At the SevenNet-l3i5 (machine-learned potential) level, SrCaN12 (F222) shows a shear sound speed (polycrystalline) of 2.825 km/s and a θ$_{D}$^el of 385.0 K.
At the r2SCAN meta-GGA level, MnP-type NiSi (Pnma) (+2.25% uniaxial strain along [010]) shows a N(E) within ~0.2 eV of E$_{F}$ of 0.243 states/eV per atom, an E$_{strained}$ − E$_{unstrained}$ of 2.788 meV atom⁻¹ and an applied uniaxial stress (σ > 0 for tension) of 3.388 GPa.
When unstrained CrCo2Al (L2_1, Fm-3m) is measured, the band gap is 0 eV (metallic, no gap). According to HSE06 hybrid DFT, CrCo$_{2}$Al (Fm$\bar{3}$m, cubic) (+1% (001) biaxial strain) has a calculated VBM–CBM gap of 0.00 eV.
At the HSE06 hybrid DFT level, MgInGaTe4 (I-4) shows a mean atomic volume of 34.0 Å³ per atom.